{"formula": "V3Mn5Si16", "sg": "Fmmm", "case": "dilute As solute", "xc": "r2SCAN", "As solution energy E_sol [eV]": 0.90, "As dissolution enthalpy under solute-saturated conditions [eV]": 1.15, "change in supercell volume due to one As atom [Å3]": 4.4, "solution enthalpy difference (at saturation minus from the element) [eV]": 0.25}